According to GGA-PBEsol, Mg8Pd2Sn3 (space group Cmmm) has a volume of 21.9 Å³/atom. According to AM05, a (010) film of Ag3O4 (about 9 Å thick) has a work function of 6.03 eV. According to PET-MAD-S 1.6 (machine-learned potential), TaNbMo2 (space group P4/mmm) has an elastic constant C44 of 59.41 GPa, a Poisson's ratio (Hill average) of 0.313, a longitudinal speed of sound in a polycrystal of 4.765 km/s, a transverse speed of sound in a polycrystal of 2.487 km/s and an elastic Debye temperature of 323.4 K. According to GGA-PBEsol, Ir3Fe3Ni (space group Cmcm) (remark: not the ground state) has a net magnetic moment of 0.94 μB/atom. At the optPBE-vdW level, silicon-site gold in SrSi2-type BaSi2 (1 in 16) (remark: doubtful: it includes the strain energy of another functional's geometry) shows a substitution energy of -0.89 eV. According to PET-OMat-S (machine-learned potential), TiFeCuAl (space group F-43m) has a formation energy of -0.30 eV/atom. According to r²SCAN, the (001) surface plane of Mg4Co (space group C2/c) (7.8 Å film) (remark: doubtful) has a work function of 3.48 eV. According to HSE, the (110) surface of Mg2Y3 (space group P4/mmm) (10.4 Å film) has a calculated band gap of 0.00 eV. At the HISS level, a sheet of Ge2STe (space group Pmc21) (1 layer) shows a mean electron effective mass of 0.52 m_e. According to r²SCAN, gallium-site zinc (site 2 of 4) in InGa4P5 (space group R3m) (25% Zn) (remark: doubtful: two programs disagree under PBEsol) has a lattice constant c of 48.22 Å. According to rev-vdW-DF2, the neutral barium vacancy (14-fold site) in Ba4BiTeO (space group P21/m) (28-atom cell, from the pure elements) (remark: doubtful: it includes the strain energy of another functional's geometry) has a formation energy of 0.13 eV. According to PET-MAD-S 1.6 (machine-learned potential), SrLaCu2As2 (space group P-3m1) (remark: without LO-TO splitting) has a highest zone-center phonon frequency of 197 cm-1. At the optB88-vdW level, aluminum-site iridium (next to 9 Al and 3 Mn) in rhombohedral Mn5Al8 (1 in 16) (remark: doubtful) shows a density of states within about 0.4 eV of the Fermi level of 0.628 states/eV per atom, a spin polarisation near the Fermi level of -15.43 %, a net spin moment of the cell of 12.9 μB and a largest spin moment on one atom of 2.809 μB. At the HSE level, Au5Ga2SnPb (space group Cm) shows a density of states within about 0.4 eV of the Fermi level of 0.294 states/eV per atom. According to PBEsol+DMFT, Ti3Ga5 (space group Pmmm) has a largest lasting moment of a d shell in the paramagnet of 0.262 μB and a largest instantaneous moment of a d shell of 1.645 μB. At the optB88-vdW level, P substituting for N (next to 6 Nb) in TiNb2N3 (space group P-6m2) (1 in 12) shows a density of states within about 0.4 eV of the Fermi level of 0.449 states/eV per atom. According to r²SCAN, lanthanum-site strontium in a sheet of LaTlI (1 in 8) (remark: doubtful: a reported test of magnetic order or of stability may not show what is said of it) has a mean distance from the doped site to its 6 nearest neighbours of 3.339 Å. According to r²SCAN, the (010) surface of SrCoTeO5 (space group C2/c) (9.4 Å film) has a net magnetic moment of 0.38 μB/atom. According to HSE, the neutral ruthenium vacancy (next to 3 In and 6 La) in LaRuIn (space group P31m) (27-atom cell) has a density of states within about 0.4 eV of the Fermi level of 0.617 states/eV per atom. According to GGA-PBEsol, RaCd2Sb2 (space group P-3m1) (remark: without LO-TO splitting) has a highest zone-center phonon frequency of 136 cm-1. At the HSE12s level, Cr3Si-type Mo3Pt shows a density of states within about 0.4 eV of the Fermi level of 0.847 states/eV per atom. According to TASK, the (11-20) surface plane of MgCdS2 (space group R3m) (10.2 Å film) has an electron affinity of 2.63 eV. At the LDA level, silver-site platinum in Ca2IrAgC (space group P4/mmm) (1 in 6) (remark: doubtful: it includes the strain energy of another functional's geometry) shows a substitution energy of -0.41 eV. According to HSE, KCaAs (space group P4/nmm) has a calculated smallest direct gap of 2.225 eV. According to r²SCAN+rVV10, Ag2Cu7 (space group C2/m) has a density of states within about 0.4 eV of the Fermi level of 0.285 states/eV per atom. At the HISS level, the (0001) surface plane of TaNi3 (space group R-3m) (12.8 Å film) shows a work function of 5.07 eV. At the GGA-PBEsol level, indium-site tin in Sr6In2NF (space group Fm-3m) (1 in 8) (remark: doubtful) shows a density of states within about 0.4 eV of the Fermi level of 0.613 states/eV per atom. At the BLYP level, LaV6Sn6 (space group P6/mmm) (remark: doubtful: it includes the strain energy of another functional's geometry) shows a formation energy of 0.09 eV/atom. At the LDA level, nitrogen-site carbon in MgLa4N (space group P-1) (1 in 6) (remark: doubtful: it includes the strain energy of another functional's geometry) shows a substitution energy of 3.25 eV. According to r²SCAN+SOC, vanadium-site molybdenum in A15 V3Pd (space group Pm-3n) (1 in 24) has a density of states within about 0.4 eV of the Fermi level of 1.259 states/eV per atom. At the r²SCAN+rVV10 level, Ru4Ni (space group Immm) shows a formation energy of 0.12 eV/atom. According to r²SCAN, Hf3Ir2Au3 (space group P-62m) has a lattice constant a of 7.305 Å and a lattice constant c of 3.162 Å.